Computed values

AlHf2N in Immm, no. 71; optB86b-vdW; near-Fermi-level density of states (DOS, window half-width ≈ 0.2 eV): 0.547 states/eV per atom; ⟨vF⟩: 4.150 10⁵ m/s
Ga2Mn in P4/mmm, no. 123; rSCAN; near-Fermi-level density of states (DOS, window half-width ≈ 0.2 eV): 0.390 states/eV per atom; ⟨vF⟩: 6.127 10⁵ m/s; spin polarization around the Fermi energy: -7.01 %; maximum site-projected spin moment: 2.395 μB
BiGa3InP3 in R3m, no. 160; r2SCAN+SOC; near-Fermi-level density of states (DOS, window half-width ≈ 0.2 eV): 0.318 states/eV per atom
rock-salt InTe, -3% uniaxial strain along [111], other dimensions held; WC; near-Fermi-level density of states (DOS, window half-width ≈ 0.2 eV): 0.465 states/eV per atom; ⟨vF⟩: 9.990 10⁵ m/s
GeHgSb2 in R-3m, no. 166; DFT-r2SCAN; near-Fermi-level density of states (DOS, window half-width ≈ 0.2 eV): 0.501 states/eV per atom; ⟨vF⟩: 9.904 10⁵ m/s
BGa3NSb3 in Cm, no. 8; rev-vdW-DF2; near-Fermi-level density of states (DOS, window half-width ≈ 0.2 eV): 0.246 states/eV per atom
La3P2S in Immm, no. 71; OFR2; near-Fermi-level density of states (DOS, window half-width ≈ 0.2 eV): 0.291 states/eV per atom
FePd in I41/amd; DFT (LDA); near-Fermi-level density of states (DOS, window half-width ≈ 0.2 eV): 1.030 states/eV per atom; ⟨vF⟩: 2.882 10⁵ m/s; spin polarization around the Fermi energy: -71.70 %; maximum site-projected spin moment: 2.725 μB; vs lab value: FePd (CuAuI type, P4/mmm): ordered moment = 2.85 μB (for Fe)
Si2Ti2V in P4/mbm, no. 127, -1% uniaxial strain along [110]; DFT-PBEsol; near-Fermi-level density of states (DOS, window half-width ≈ 0.2 eV): 0.535 states/eV per atom; energy relative to the unstrained structure: 1.225 meV atom⁻¹; uniaxial tensile stress (negative in compression): -2.846 GPa
Al3PtTi2 in R-3m, no. 166; TPSS; near-Fermi-level density of states (DOS, window half-width ≈ 0.2 eV): 0.947 states/eV per atom
Al2CaZn2 in P4/nmm, no. 129; BEEF-vdW (remark: doubtful); near-Fermi-level density of states (DOS, window half-width ≈ 0.2 eV): 0.350 states/eV per atom
Ni4S3Te in Pm, no. 6; DFT (LDA); near-Fermi-level density of states (DOS, window half-width ≈ 0.2 eV): 0.724 states/eV per atom
CN3TaZr3 in Pmm2, no. 25; AM05 (remark: doubtful: the k-mesh, or the interpolation on it, may be too coarse); near-Fermi-level density of states (DOS, window half-width ≈ 0.2 eV): 0.319 states/eV per atom
Ag3Pt5 in Amm2, no. 38, on the lattice of Ag3Au5; DFT-HSE06; near-Fermi-level density of states (DOS, window half-width ≈ 0.2 eV): 0.476 states/eV per atom
B19 WIr in Pmma, -1.5% biaxial strain in the (010) plane; vdW-DF2; near-Fermi-level density of states (DOS, window half-width ≈ 0.2 eV): 0.687 states/eV per atom; ⟨vF⟩: 5.362 10⁵ m/s; energy relative to the unstrained structure: 14.08 meV atom⁻¹; mean biaxial stress (tension positive): -9.438 GPa
P2PbSi in I-42d, no. 122; DFT (LDA); near-Fermi-level density of states (DOS, window half-width ≈ 0.2 eV): 0.027 states/eV per atom
GeMoSi3Ti in C2, no. 5; DFT-PBEsol; near-Fermi-level density of states (DOS, window half-width ≈ 0.2 eV): 0.423 states/eV per atom; Voigt–Reuss–Hill shear modulus: 123.1 GPa; E_Hill: 298.3 GPa; directionally averaged bare plasma frequency: 3.390 eV; orientationally averaged ρλ figure of merit: 18.54 10⁻¹⁶ Ω m²; Poisson's ratio (Voigt–Reuss–Hill average): 0.212
TaCo in Cmcm; DFT-HSE06; near-Fermi-level density of states (DOS, window half-width ≈ 0.2 eV): 0.231 states/eV per atom; ⟨vF⟩: 3.516 10⁵ m/s
Lu3SnC in Pm-3m, on the lattice of Sc3SnC; DFT-r2SCAN; near-Fermi-level density of states (DOS, window half-width ≈ 0.2 eV): 0.328 states/eV per atom; directionally averaged bare plasma frequency: 3.693 eV; orientationally averaged ρλ figure of merit: 19.39 10⁻¹⁶ Ω m²
CoIrNbRu in Pmmm, no. 47; DFT-r2SCAN; near-Fermi-level density of states (DOS, window half-width ≈ 0.2 eV): 0.761 states/eV per atom; ⟨vF⟩: 4.302 10⁵ m/s; directionally averaged bare plasma frequency: 5.743 eV; orientationally averaged ρλ figure of merit: 7.679 10⁻¹⁶ Ω m²
MoSi2Ti in C2/m, no. 12; MS-B86bl; near-Fermi-level density of states (DOS, window half-width ≈ 0.2 eV): 0.624 states/eV per atom; ⟨vF⟩: 4.758 10⁵ m/s
ReTa2W2 in I4mm, no. 107; DFT-HSE06; near-Fermi-level density of states (DOS, window half-width ≈ 0.2 eV): 0.271 states/eV per atom
SiZn4 in I4/m, no. 87; BLYP; near-Fermi-level density of states (DOS, window half-width ≈ 0.2 eV): 0.352 states/eV per atom
Ag4ZnCuAl2 in Cmmm, on the lattice of Pd4ZnCuAl2; N12; near-Fermi-level density of states (DOS, window half-width ≈ 0.2 eV): 0.218 states/eV per atom